DFT results

Calculations on B12C2Sc in Imma, #74 with r2SCAN yield a mean atomic volume of 7 Å^3/atom. Calculations on Cs2ZnNiF6 (cesium zinc nickel fluoride) in R-3m, #166 with r2SCAN+U yield an energy separation to the next valence band of the same spin of 0.02 eV. Calculations on C19H12N2O2 in C2221, #20 with r2SCAN+rVV10 shifted to the HSE06 gap yield a refractive index n along [100] at λ = 589 nm of 1.64, a refractive index for 589 nm light polarised parallel to the b-axis of 2.05 and a refractive index nc at 589 nm of 2.10. Calculations on intermetallic Mg2In2Bi3 in P-1, #2 with r2SCAN+rVV10 yield an In 5s partial density of states at the Fermi level per eV per In atom of 0.15, an In 5p partial density of states at the Fermi level per eV per In atom of 0.18, a Bi 6s partial density of states at the Fermi level per eV per Bi atom of 0.023 and a Bi 6p partial density of states at the Fermi level per eV per Bi atom of 0.32. Calculations on BaNb3O7N in Cm with r2SCAN shifted to the HSE06 gap yield a principal refractive index at 589 nm (axis inclined 37° to c) of 2.19, a refractive index for 589 nm light polarised parallel to the b-axis of 2.27 and a 589 nm refractive index along an indicatrix axis inclined at 37° to a of 2.39. With r2SCAN, we obtain for K4PaO5 in P-1 an electron effective mass of 19.00 m_0. With r2SCAN+rVV10, we obtain for HfZrBiSb (hafnium zirconium bismuth antimonide) in P-6m2, #187 a formation energy from the elements of -0.5 eV atom⁻¹. Calculations on PbAmF7 (lead americium fluoride) in P21, #4 with r2SCAN yield an Am 5f orbital occupancy per atom of 6.1, a DOS-weighted average of E − E_VBM over occupied Am 5f states of -0.46 eV, a F 2p orbital occupancy per atom of 5.5 and a DOS-weighted average of E − E_VBM over occupied F 2p states of -4.57 eV. Calculations on Sr2Bi2Te5 (strontium bismuth telluride) in P-3m1, #164 with r2SCAN+rVV10 yield a C11 of 66.5 GPa, a C12 of 17.9 GPa, a C13 of 21.9 GPa, a C33 of 40.5 GPa, a C44 of 25.4 GPa and a C14 of -12.3 GPa. Calculations on Ti2Fe3Si4 (titanium iron silicide) in Cmce, #64 with r2SCAN yield a net magnetization of 0.4 μB/atom. Calculations on HfTiB3 in Cmcm with r2SCAN yield a formation energy from the elements of -0.9 eV atom⁻¹. With r2SCAN, we obtain for YCoGe (yttrium cobalt germanide) in P4/nmm, #129 a compression modulus of 89 GPa. With r2SCAN, we obtain for intermetallic Sc5TaCo6 in Immm, #71 a saturation magnetisation μ_0M_s of 0.17 T and a spin polarization P at the Fermi energy of 43 %. Calculations on C4H8CuF2N2O2 in P21/c, #14 with r2SCAN+rVV10 yield a compression modulus of 18 GPa. With r2SCAN, we obtain for intermetallic Zr2CuZn2 in C2/m, #12 an average QTAIM atomic volume of Zr of 16.7 Å3, an average QTAIM atomic volume of Cu of 16.8 Å3 and an average QTAIM atomic volume of Zn of 18.3 Å3. Calculations on C14H10O6U in C2/m, #12 with r2SCAN+rVV10 yield a bulk modulus divided by modulus of rigidity of 2.26, a P-wave velocity VP of 3.17 km s⁻¹, a shear wave velocity of 1.67 km s⁻¹, a mean sound speed of 1.87 km s⁻¹, a Debye temperature TD of 254 K and a minimum lattice thermal conductivity κ_min of 0.75 W/m·K. With r2SCAN, we obtain for intermetallic CaCu3Zn2 in Cmcm, #63 a volume-specific absorption cross-section σ_abs/V of a small sphere in H₂O (400–700 nm) of 24 μm²/μm³ and a volume-specific absorption cross-section σ_abs/V of a small sphere in H₂O (700–1350 nm) of 3.0 μm²/μm³. With r2SCAN, we obtain for VMoGaC (vanadium molybdenum gallium carbide) in P-3m1, #164 a resistivity–mean free path product along the worst axis of 41.3 ×10⁻¹⁶ Ω m². Calculations on intermetallic MoMnPt2 in P4/mmm, #123 with r2SCAN yield a net magnetization of 0.0 μB/atom. With r2SCAN, we obtain for intermetallic Sr6Pd2Au in P-31m, #162 a resistivity–mean free path product along the worst axis of 44.5 ×10⁻¹⁶ Ω m². With r2SCAN+rVV10, we obtain for Sb4Te7Y in P-3m1, #164 an Y 4d partial density of states at the Fermi level per eV per Y atom of 0.68, a Sb 5s partial density of states at the Fermi level per eV per Sb atom of 0.012, a Sb 5p partial density of states at the Fermi level per eV per Sb atom of 0.55, a Te 5s partial density of states at the Fermi level per eV per Te atom of 0.035 and a Te 5p partial density of states at the Fermi level per eV per Te atom of 0.13. Calculations on Na3Sr2PaSe6 (sodium strontium protactinium selenide) in C2/m, #12 with r2SCAN+rVV10 shifted to the HSE06 gap yield a photon energy at which the direct absorption coefficient reaches 1 μm⁻¹ of 3.14 eV, a calculated absorption onset energy minus bandgap of 0.28 eV, a photon energy at which the direct absorption coefficient reaches 10 μm⁻¹ of 3.22 eV, a direct-transition absorption coefficient α(589 nm) of 0.00 per μm and a limiting efficiency of a 0.5-micrometre-thick solar cell based on the direct absorption spectrum of 4.4 %. Calculations on Tl2MgFeF6 (thallium magnesium iron fluoride) in Immm, #71 with HSE06 yield a maximum absolute local magnetic moment on Fe (atomic-sphere integration) of 3.52 μB. With r2SCAN with spin–orbit coupling, we obtain for intermetallic Mg2RhPd9 in P4/mmm, #123 an anisotropy constant K of 0.13 MJ/m³ and a magnetic anisotropy energy (MAE) of 0.14 meV per magnetic atom. With r2SCAN, we obtain for MgHgS2 (magnesium mercury sulfide) in P-4m2, #115 a pressure coefficient of the band gap dE_g/dP of 44.4 meV/GPa, a calculated change in band gap per unit volumetric strain of -2.61 eV, a calculated change in the smallest direct energy gap per unit volumetric strain of -2.61 eV and a B of 58.8 GPa. Calculations on Cl2IK3 in P-3m1, #164 with r2SCAN+rVV10 yield an electron effective mass of 0.43 m_0. With r2SCAN+U, we obtain for Mg14MnFeO16 (magnesium manganese iron oxide) in Pmmm, #47 an electron DOS mass mde of 0.36 m_0, a Nc at 300 K of 5.5e+18 cm^-3, a gap to the next-higher conduction band in the same spin channel of 0.24 eV, a mh* of 26 m_0, an effective hole mass for density of states calculations of 14 m_0 and a Nv at 300 K of 1.4e+21 cm^-3. With r2SCAN+rVV10, we obtain for C12H10Cl2N2S2 in Cc, #9 an electron effective mass along the b axis of 11 m_0, an electron effective mass me* at 30° to [101] of 12 m_0 and an electron effective mass me* at 6° to [10−1] of 20 m_0. With r2SCAN, we obtain for Rh2AuZn3 in P4/mmm an elastic shear modulus of 62.0 GPa, an elastic modulus (E) of 166 GPa, a Poisson ratio of 0.34, a crystal density of 11.8 g/cm3, a B of 171 GPa and an elastic anisotropy index Aᵁ of 1.1. With r2SCAN, we obtain for MnTi6S12 (manganese titanium sulfide) in C2/m, #12 a saturation magnetisation μ_0M_s of 0.11 T and a spin polarization P at the Fermi energy of -39 %. With r2SCAN, we obtain for MgZrSb (magnesium zirconium antimonide) in P4/nmm, #129 an absorptive part ε2 of the interband dielectric function averaged from 800 to 2500 nm of 3.0. With r2SCAN+rVV10, we obtain for BaSrMnTe3 (barium strontium manganese telluride) in Cmcm, #63 a pressure coefficient of the band gap dE_g/dP of -107 meV/GPa, a calculated change in band gap per unit volumetric strain of 2.86 eV, a calculated change in the smallest direct energy gap per unit volumetric strain of 1.19 eV, a d ln μ/d ln V of the magnetic moment μ of 0.05 and a B of 26.7 GPa.